DFT results

Crystal & Symmetry & System & Functional & Remark & Result \\
\hline
In$_5$GaP$_4$As$_2$ & P1, triclinic & neutral As vacancy (next to 4 In), periodic cell with 24 atoms & DFT-PBEsol & - & computed gap between the highest occupied and lowest unoccupied levels 0.000 eV \\
Ge$_5$SiN$_8$ & I$\bar{4}$, tetragonal & Bi atom occupying a Ge lattice site (site 2 of 2), Bi doping level: 20% & r2SCAN+rVV10 & doubtful: the moment doesn't fit the electron count, so bands are partly filled on this k-mesh & computed gap between the highest occupied and lowest unoccupied levels 0.000 eV \\
GeSi$_2$ & P3m1, trigonal & neutral Si vacancy (site 8 of 8), periodic cell with 36 atoms & DFT-PBE & - & computed gap between the highest occupied and lowest unoccupied levels 0.000 eV \\
t-Te & - & - & PBEsol+D3(BJ) & - & computed gap between the highest occupied and lowest unoccupied levels 0.000 eV \\
Ge4Si & P-1 & neutral H interstitial, 30-atom cell & DFT (LDA) & - & computed gap between the highest occupied and lowest unoccupied levels 0.000 eV \\
Rb2GeSe3 & C2/m & I substituting for Se (site 1 of 3), 5.56% I & DFT-PBE & - & computed gap between the highest occupied and lowest unoccupied levels 0.236 eV \\
Zn3In2S6 & P3m1 & Al substituting for Zn (site 3 of 3), 1 in 9 & rev-vdW-DF2 & - & computed gap between the highest occupied and lowest unoccupied levels 0.000 eV \\
HfZrSe$_4$ & P$\bar{3}$m1, trigonal & - & LDA+SOC & - & computed gap between the highest occupied and lowest unoccupied levels 0.000 eV \\
WSTe & P$\bar{6}$m2, hexagonal & ε$_{biaxial}$ = -1.2%, strain plane (0001) & DFT-r2SCAN & - & computed gap between the highest occupied and lowest unoccupied levels 0.064 eV \\
YSc$_5$N$_6$ & Pmmm, orthorhombic & - & DFT-PBE & - & computed gap between the highest occupied and lowest unoccupied levels 0.000 eV \\
HfSiC$_2$ & R3m, rhombohedral & neutral Si vacancy, periodic cell with 28 atoms & DFT-r2SCAN & - & computed gap between the highest occupied and lowest unoccupied levels 0.000 eV \\
P & - & Si at a substitutional site in a sheet, 1 out of 32 & DFT (LDA) & - & computed gap between the highest occupied and lowest unoccupied levels 0.508 eV \\
HfSn$_3$S$_8$ & P2/m, monoclinic & As atom occupying a S lattice site (site 2 of 4), As doping level: 12.5% & r2SCAN+rVV10 & - & computed gap between the highest occupied and lowest unoccupied levels 0.000 eV \\
Ga$_5$AlN$_3$P$_3$ & P3m1, trigonal & C atom occupying a N lattice site (next to 4 Ga), 1 out of 12 & r2SCAN+rVV10 & - & computed gap between the highest occupied and lowest unoccupied levels 0.000 eV \\
SnSi$_7$ & R3, rhombohedral & Al atom occupying a Sn lattice site, Al doping level: 12.5% & DFT-PBE & - & computed gap between the highest occupied and lowest unoccupied levels 0.000 eV \\
Pb$_3$S$_2$Se & P2/m, monoclinic & Bi atom occupying a Se lattice site, 1 out of 4 & DFT-PBE & - & computed gap between the highest occupied and lowest unoccupied levels 0.000 eV; computed largest spacing between adjacent energy levels near the Fermi level 0.217 eV \\
SnGeSTe & R3m, rhombohedral & - & DFT-PBEsol & - & computed gap between the highest occupied and lowest unoccupied levels 0.179 eV \\
HfSnO$_4$ & Cmmm, orthorhombic & N atom occupying an O lattice site (next to 2 Hf and 1 Sn), biaxial ε$_∥$ = -0.8% on (010) ≡ {110}_tet, 6.25% N & HSE06@PBE & - & computed gap between the highest occupied and lowest unoccupied levels 2.646 eV; total magnetization of the cell 1 Bohr magnetons; largest local spin magnetic moment μ$_{spin}$ 0.270 Bohr magnetons \\
Sn2Ge3Si3 & P3m1 & In substituting for Ge (site 3 of 3), 1 in 12 & r2SCAN+D3(BJ) & - & computed gap between the highest occupied and lowest unoccupied levels 0.000 eV \\
SbI$_3$Cl$_8$ & P$\bar{1}$, triclinic & Se atom occupying an I lattice site (next to 2 I), Se doping level: 8.33% & HSE06@PBE & - & computed gap between the highest occupied and lowest unoccupied levels 0.780 eV; total magnetization of the cell 1 Bohr magnetons; largest local spin magnetic moment μ$_{spin}$ 0.153 Bohr magnetons \\
WMo$_3$Se$_3$Te$_5$ & P3m1, trigonal & As atom occupying a Te lattice site (site 1 of 5), 1 out of 15 & optB88-vdW & - & computed gap between the highest occupied and lowest unoccupied levels 0.000 eV \\
spinel CoGa$_2$O$_4$ & - & neutral Ga vacancy, periodic cell with 28 atoms & DFT-PBEsol & - & computed gap between the highest occupied and lowest unoccupied levels 0.000 eV \\
Pb$_2$SSe & P4/mmm, tetragonal & Cl atom occupying a S lattice site, 1 out of 8 & DFT-PBEsol & - & computed gap between the highest occupied and lowest unoccupied levels 0.000 eV \\
InGaPSb & Pmm2, orthorhombic & Hf atom occupying an In lattice site, Hf doping level: 25% & DFT-PBE & - & computed gap between the highest occupied and lowest unoccupied levels 0.000 eV \\